Simulation summary

monoclinic Cu₃Ni₂Rh₂ (C2/m, #12)
functional: BEEF-vdW
magnetization M: 0.3 Bohr magnetons per atom

tetragonal Ni₈Te(001) (I4/mmm, #139), 7.2 Å film
functional: GGA-PBEsol
magnetization M: 0.4 Bohr magnetons per atom